Simulation summary

solid Fe(C6H6NO2)3 (C6H6NO2 has SMILES CC(=O)C(C#N)=C(C)[O-]), molecular crystal, SG P21/c, 8 f.u./primitive cell; rev-vdW-DF2; average Fe–O bond length: 2.013 Å; smallest intermolecular N–H separation: 2.41 Å; smallest intermolecular C–H separation: 2.67 Å; shortest nonbonded H...H distance between molecules: 2.10 Å; smallest intermolecular Fe–C separation: 4.25 Å
β-Si$_{3}$N$_{4}$(0001) (NH$_{2}$: 6.0/nm², NH: 6.0/nm²), reaction N-SiH2(NEt2)* + NH3 + NH3 → N-SiH2(NH2)* + HNEt2 + NH3 (co-reactant's ligand exchange; following N-H* + SiH2(NEt2)2 → N-SiH2(NEt2)* + HNEt2; the grafted Si is bonded to one NH of the surface), lateral cell size 1.50 nm²; r²SCAN+rVV10; post-step minus pre-step surface dipole moment per cell (outward positive, any released gas excluded): -0.09 e Å
monoclinic ZrO$_{2}$, $\mathrm{N_{O}}$–$\mathrm{F_{i}}$, charge -1, spin 1/2, on the O site with 3 Zr at a mean 2.09 Å, about C1 symmetry, nucleus: Zr with 6 O at 2.05 to 2.32 Å and 1 N at 2.18 Å, 2.18 Å from the atom with the most spin; HSE06 (remark: this charge is never the stable one); C$_{Q}$(⁹¹Zr): -33.4 MHz; quadrupolar asymmetry parameter η$_{Q}$: 0.54; site spin magnetisation (Voronoi-cell integration): -0.009 electrons; s-projected spin magnetization within the atom's PAW sphere: -0.003 electrons; atomic d spin population ρ$_{d}$ (PAW sphere): -0.010 electrons
MoF$_{5}$/Si$_{3}$H$_{8}$ thermal ALD of Mo$_{5}$Si$_{3}$ (MoF$_{5}$ dosed first) on Si-terminated Mo$_{5}$Si$_{3}$(110), doses: 10 Pa for 2 s then 100 Pa for 10 s, with 5 s purges; a mean-field microkinetic model on rev-vdW-DF2 (worse than guessing on published processes) (remark: this model missed its lab check; growth from the precursor alone may be false; some by-products' volatility is assumed; saturation is unsure, as dense layers rebuild the surface; self-limited growth, off the film's composition); net Mo growth per cycle at 200 °C: 0.23 atoms/nm²; net Si growth per cycle at 200 °C: 0.47 atoms/nm²
MgZnO2 (Pmc21), interstitial Ar, an ordered alloy; DD-RSH-CAM (remark: the carriers may be the host's own; a lower state may be missing; the guest may have taken a host atom's site; a further charge may be stable; this method missed its lab check); highest stable defect charge state: 2 e
a-In–Ga–Zn–O with cation ratio In:Ga:Zn = 2:3:1, Zn atom (neighbours O at 1.92, 1.95, 2.15 and 2.44 Å; H at 1.65 Å; nearest metal In at 3.03 Å; 1.65 Å from the defect) at interstitial H (charge -1; as H on metal; nearest metals Zn at 1.6 Å, Ga at 1.7 Å, Ga at 3.2 Å, Ga at 3.5 Å and Zn at 3.6 Å); r²SCAN ΔSCF (remark: not checked against measurements; a learned potential made the glass; usually not the lowest form at this charge; without the cell's charged background, about 0.2 eV higher per unit of positive charge); core-electron binding energy shift ΔCEBE of Zn 2p from the Zn mean in the defect-free film: -0.31 eV
a-SiO$_{2}$ (4.1 OH/nm²), C atom (in C3H8HfN; bonded to 3 H and N) of the adsorbed product of the step O-H* + (O)2Hf(NEtMe)2* → (O)3Hf(NEtMe)* + HNEtMe (earlier: Hf(NEtMe)4 binds at O-H and loses NEtMe as HNEtMe, then the grafted group loses NEtMe as HNEtMe to another O-H), surface concentration Γ = 0.69 nm⁻²; r²SCAN ΔSCF on r²SCAN+rVV10 geometries (remark: not checked against measurements; one small patch, and a learned potential made the glass; the surface is metastable, as it has a lower form; the product may have lower forms); core-level C 1s binding-energy shift relative to C bonded to 3 H and N in gaseous Hf(NEtMe)4, a mean over 4 such atoms: 0.53 eV; initial-state term of the C 1s BE shift, ref. C bonded to 3 H and N in gaseous Hf(NEtMe)4 (average of 4 such atoms): 0.81 eV; screening contribution to the C 1s CLS relative to gas-phase TEMAHf (C bonded to 3 H and N, averaged over 4 such atoms): -0.28 eV
reaction Ru(PhEt)(chd)(g) + 37/2 O2(g) → Ru(s) + 14 CO2(g) + 9 H2O(g), PhEt: ethylbenzene, chd: 1,3-cyclohexadiene; ωB97M(2) with measured sublimation enthalpies (remark: the same calculation in ωB97M-V missed its lab check); change in enthalpy on reaction, ΔH, at 298 K: -79.76 eV